r2SCAN+rVV10 predicts that Be₃SiAs₂Te₂ (space group I-42d, #122) has a magnetic moment per atom of 0.00 μ_B/atom.

phonons at Γ and the response to a field (r2SCAN+rVV10) predicts that Ge₂Te₃ (space group R-3, #148) (temperature: 600, bands: hse06, carriers: electrons, doping: 19) has a static dielectric constant ε_s (AMSET input) of 12.2 and a polar phonon effective energy ħω_eff of 22 meV.

r²SCAN predicts that pyrochlore Tb₂Hf₂O₇ (remark: 4f moments left out) has a magnetic moment per atom of 0.00 μ_B/atom.

HSE06 predicts that LT-HfMo₂O₈ has a calculated band-gap energy of 4.78 eV.

r²SCAN predicts that ZrTaPt₂Zn₂ (space group Pmmn, #59) has an average volume per atom of 16.7 Å3/atom.

r2SCAN+U+rVV10 gives CsNi2CoO6 (space group P-31m) an average volume per atom of 14.0 Å3/atom.

r2SCANh gives TiTaO₃N (space group P2₁, #4) a total (electronic + ionic) dielectric constant of 25.7.

r2SCAN+U with the gap of HSE06, with independent particles gives infinite-layer CaCuO₂ (gap: HSE06, wavelength: 332, period: 91, width: 27, height: 136) a thin-film refractive index (n) at λ = 332 nm of 2.81 and a 332 nm k value of the film of 1.45.